First-principles data

Ba₂SrWO₆ (barium strontium tungsten oxide) (I4/m); r2SCAN; density 6.713 g/cm3; average distance from each atom to its closest neighbor 2.148 Å; cell parameter a 6.036 Å; c-axis lattice parameter 8.720 Å; ⟨d⟩ from the Sr site to its 6 NNs 2.431 Å